Calculated properties

According to r2SCAN+rVV10, TlCoPaSe3 (Cmcm) has a formation energy of -0.99 eV/atom.
According to DFT-r2SCAN, HfW2Mn9 (R-3m) has a formation energy of 0.12 eV/atom.
At the r2SCAN+rVV10 level, monoclinic Cs2PaSnTe4 (P2/m) shows a formation energy of -1.02 eV/atom.
At the DFT-r2SCAN level, MoPd4Ag (Pmmm) shows a formation energy of -0.07 eV/atom.
At the DFT-r2SCAN level, orthorhombic Ba4CuZn3 (Pmm2) shows a formation energy of -0.12 eV/atom.
According to DFT-r2SCAN, cubic LaScMg2 (Fm-3m) has a formation energy of -0.07 eV/atom.
According to r2SCAN+U, RbIn2NpBr6 (R3) has a formation energy of -1.47 eV/atom.
At the r2SCAN+U+rVV10 level, RbCaTiBr6 (C2/c) shows a formation energy of -1.83 eV/atom.
At the DFT-r2SCAN level, NbPt2Zn (P4/mmm) shows a formation energy of -0.71 eV/atom.
At the DFT-r2SCAN level, orthorhombic BaCe2ZnN4 (Cmcm) shows a formation energy of -1.24 eV/atom.
At the DFT-r2SCAN level, monoclinic La4PtGa (P2_1/m) shows a formation energy of -0.64 eV/atom.
According to DFT-r2SCAN, Cu7Ag (Pmmm) has a formation energy of 0.05 eV/atom.
At the DFT-r2SCAN level, hexagonal Hf6NbBi2 (P-62m) shows a formation energy of -0.09 eV/atom.
According to r2SCAN+U, FeHf2F11 (Ibam) has a formation energy of -3.58 eV/atom.
According to DFT-r2SCAN, Sr6PtCu (P-31c) has a formation energy of -0.28 eV/atom.
At the DFT-r2SCAN level, orthorhombic Mg4Ni (Ibam) shows a formation energy of -0.05 eV/atom.